With PBE0, we obtain for Zr6Ag7F31 [R-3, no. 148] a formation enthalpy of -3.06 eV per atom. With DFT (r2SCAN), we obtain for In3Zn2Nd2 [Cmcm, no. 63] a formation enthalpy of -0.52 eV per atom.